Task: estimate the GGA-PBEsol result for Lu3RuGa2Zn3 (P-62m).
Answer: elastic constant C44 61.27 GPa and longitudinal speed of sound in a polycrystal 3.823 km/s

Q: What does PET-OMAD-S (machine-learned potential) give for ScYCTe (#186)?
A: The elastic constant C44 is 72.34 GPa, the Poisson's ratio (Hill average) is 0.244, the longitudinal speed of sound in a polycrystal is 5.477 km/s, the transverse speed of sound in a polycrystal is 3.187 km/s and the elastic Debye temperature is 390.5 K.

Task: estimate the PET-OMat-S (machine-learned potential) result for CoRuLaSi2 (#119).
Answer: elastic constant C44 84.14 GPa, Poisson's ratio (Hill average) 0.244, longitudinal speed of sound in a polycrystal 5.646 km/s, transverse speed of sound in a polycrystal 3.286 km/s and elastic Debye temperature 421.5 K

Task: estimate the MACE-MPA-0 (machine-learned potential) result for VNbN (#129).
Answer: elastic constant C44 71.68 GPa, Poisson's ratio (Hill average) 0.325, longitudinal speed of sound in a polycrystal 7.356 km/s, transverse speed of sound in a polycrystal 3.745 km/s and elastic Debye temperature 548.4 K